DFT results

a parallel bilayer of InSe sliding from AbbA BccB to AbbA CaaC stacking, sites lettered from the bottom, anions in capitals
functional: HSE06-D3(BJ) on r²SCAN+rVV10 geometries
remark: not checked against measurements
change in electrostatic potential difference across the slab (vacuum above minus vacuum below): -0.5 mV
switchable 2D polarisation (half the magnitude of the change in vertical dipole per unit area): 0.002 pC/m